r2SCAN+rVV10 gives Zn5Te4S (P3m1) a ΔEf of -0.57 eV/atom. r2SCAN predicts that CuMnTeO6 (P42nm) has a ΔEf of -1.28 eV/atom.